SiH3F* on the Si-terminated RhSi(011) surface (MnP structure type, axes b < a < c) was studied in optB88-vdW//rev-vdW-DF2 (remark: the same calculation in rev-vdW-DF2 missed its lab check on binding energies; some starts fell apart, so it may be short-lived), where its harmonic Gibbs free energy of adsorption at 10 Pa and 200 °C equals 0.62 eV, its harmonic Gibbs free energy of adsorption at 10 Pa and 300 °C equals 0.87 eV and its harmonic Gibbs free energy of adsorption at 10 Pa and 400 °C equals 1.12 eV. CH3CCH on the Al-terminated (001) surface of θ-phase CuAl2 was studied in r²SCAN+rVV10//rev-vdW-DF2 (remark: the same calculation in rev-vdW-DF2 missed its lab check on binding energies), where its harmonic Gibbs free energy of adsorption at 10 Pa and 200 °C equals -1.18 eV, its harmonic Gibbs free energy of adsorption at 10 Pa and 300 °C equals -0.92 eV and its harmonic Gibbs free energy of adsorption at 10 Pa and 400 °C equals -0.67 eV. Within rev-vdW-DF2, the Al(CH2CHCH2)I2 adsorbate on the Al/Ni-terminated NiAl(110) facet (remark: this method missed its lab check on binding energies; a bond is so stretched that an adsorbate may be little more than its pieces; some starts fell apart, so it may be short-lived) is found to have a harmonic Gibbs free energy of adsorption at 10 Pa and 200 °C of -0.87 eV, a harmonic Gibbs free energy of adsorption at 10 Pa and 300 °C of -0.59 eV and a harmonic Gibbs free energy of adsorption at 10 Pa and 400 °C of -0.30 eV. HCN/C54-TiSi2(131) (Si/Ti-terminated, axis convention a < b < c) was studied in rev-vdW-DF2 (remark: this method missed its lab check on binding energies; the surface itself rearranges), where its harmonic Gibbs free energy of adsorption at 10 Pa and 200 °C equals -0.83 eV, its harmonic Gibbs free energy of adsorption at 10 Pa and 300 °C equals -0.57 eV and its harmonic Gibbs free energy of adsorption at 10 Pa and 400 °C equals -0.31 eV. IrF6_ads on iridium (211) was studied in rev-vdW-DF2 (remark: this method missed its lab check on binding energies; some starts fell apart, so it may be short-lived), where its harmonic Gibbs free energy of adsorption at 10 Pa and 200 °C equals -1.67 eV, its harmonic Gibbs free energy of adsorption at 10 Pa and 300 °C equals -1.42 eV and its harmonic Gibbs free energy of adsorption at 10 Pa and 400 °C equals -1.18 eV. C6H6_ads on ruthenium (0001) was studied in optB88-vdW//rev-vdW-DF2 (remark: the same calculation in rev-vdW-DF2 missed its lab check on binding energies), where its harmonic Gibbs free energy of adsorption at 10 Pa and 200 °C equals -1.03 eV, its harmonic Gibbs free energy of adsorption at 10 Pa and 300 °C equals -0.78 eV and its harmonic Gibbs free energy of adsorption at 10 Pa and 400 °C equals -0.53 eV. Cl adatom on Si-terminated Mo5Si3(110) was studied in optB88-vdW//rev-vdW-DF2 (remark: the same calculation in rev-vdW-DF2 missed its lab check on binding energies), where its harmonic Gibbs free energy of adsorption at 10 Pa and 200 °C equals -2.85 eV, its harmonic Gibbs free energy of adsorption at 10 Pa and 300 °C equals -2.64 eV and its harmonic Gibbs free energy of adsorption at 10 Pa and 400 °C equals -2.44 eV. Al(C2H5)2I on Al-terminated Al3Ta(110) was studied in rev-vdW-DF2 (remark: this method missed its lab check on binding energies; some starts fell apart, so it may be short-lived), where its harmonic Gibbs free energy of adsorption at 10 Pa and 200 °C equals -0.35 eV, its harmonic Gibbs free energy of adsorption at 10 Pa and 300 °C equals -0.06 eV and its harmonic Gibbs free energy of adsorption at 10 Pa and 400 °C equals 0.23 eV. Within optB88-vdW//rev-vdW-DF2, MoF6 adsorbed on Mo/Si-terminated tetragonal MoSi2(110) (remark: the same calculation in rev-vdW-DF2 missed its lab check on binding energies) is found to have a harmonic Gibbs free energy of adsorption at 10 Pa and 200 °C of -1.06 eV, a harmonic Gibbs free energy of adsorption at 10 Pa and 300 °C of -0.83 eV and a harmonic Gibbs free energy of adsorption at 10 Pa and 400 °C of -0.60 eV. NiCp2 adsorbed on Ni-terminated δ-Ni2Si(100) (axes b < a < c) was studied in rev-vdW-DF2 (remark: this method missed its lab check on binding energies), where its harmonic Gibbs free energy of adsorption at 10 Pa and 200 °C equals -0.35 eV, its harmonic Gibbs free energy of adsorption at 10 Pa and 300 °C equals -0.07 eV and its harmonic Gibbs free energy of adsorption at 10 Pa and 400 °C equals 0.21 eV. Within rev-vdW-DF2, BHCl2_ads on rhodium (111) (remark: this method missed its lab check on binding energies) is found to have a harmonic Gibbs free energy of adsorption at 10 Pa and 200 °C of -0.54 eV, a harmonic Gibbs free energy of adsorption at 10 Pa and 300 °C of -0.29 eV and a harmonic Gibbs free energy of adsorption at 10 Pa and 400 °C of -0.04 eV. CH3NH2_ads on molybdenum (111) was studied in rev-vdW-DF2 (remark: this method missed its lab check on binding energies), where its harmonic Gibbs free energy of adsorption at 10 Pa and 200 °C equals -0.07 eV, its harmonic Gibbs free energy of adsorption at 10 Pa and 300 °C equals 0.16 eV and its harmonic Gibbs free energy of adsorption at 10 Pa and 400 °C equals 0.39 eV. SiH2I2 adsorbed on Ru/Si-terminated CsCl-type RuSi(110) was studied in optB88-vdW//rev-vdW-DF2 (remark: the same calculation in rev-vdW-DF2 missed its lab check on binding energies), where its harmonic Gibbs free energy of adsorption at 10 Pa and 200 °C equals -0.44 eV, its harmonic Gibbs free energy of adsorption at 10 Pa and 300 °C equals -0.18 eV and its harmonic Gibbs free energy of adsorption at 10 Pa and 400 °C equals 0.09 eV. Within rev-vdW-DF2, Al/Ir-terminated IrAl(110) with adsorbed cyclo-CH2CH2CH2CH2CH2CH2CHCH (remark: this method missed its lab check on binding energies) is found to have a harmonic Gibbs free energy of adsorption at 10 Pa and 200 °C of -0.19 eV, a harmonic Gibbs free energy of adsorption at 10 Pa and 300 °C of 0.09 eV and a harmonic Gibbs free energy of adsorption at 10 Pa and 400 °C of 0.37 eV. HI on Si-terminated TaSi2(10-12) was studied in optB88-vdW//rev-vdW-DF2 (remark: the same calculation in rev-vdW-DF2 missed its lab check on binding energies), where its harmonic Gibbs free energy of adsorption at 10 Pa and 200 °C equals 0.66 eV, its harmonic Gibbs free energy of adsorption at 10 Pa and 300 °C equals 0.88 eV and its harmonic Gibbs free energy of adsorption at 10 Pa and 400 °C equals 1.09 eV. CH3CH2CH2CH3 adsorbed on the Si-terminated HfSi(210) surface (b < c < a) was studied in rev-vdW-DF2 (remark: this method missed its lab check on binding energies), where its harmonic Gibbs free energy of adsorption at 10 Pa and 200 °C equals 0.62 eV, its harmonic Gibbs free energy of adsorption at 10 Pa and 300 °C equals 0.85 eV and its harmonic Gibbs free energy of adsorption at 10 Pa and 400 °C equals 1.08 eV.